First-principles data

## amorphous SiO2 with 4.1 × 10¹⁴ F atoms/cm², etch step (*O)3SiF + HF(g) → (*O)2SiF2 + *OH (HF breaking the Si-O back bond), at the Si that starts bonded to F at 1.56, O at 1.61, O at 1.62 and O at 1.64 Å, whose 1.64 Å bond breaks, 1.45 nm² cell
r2SCAN+rVV10 results
remark: not checked against measurements; one patch of a glass that a learned potential made; one site of one small amorphous model; the surface is metastable, as it has a lower form
adsorption energy before reaction (negative if bound): -0.33 eV
reaction energy (from the separated reactants to the product): -1.23 eV
reaction energy (from the separated reactants to the product, at the best site found): -1.33 eV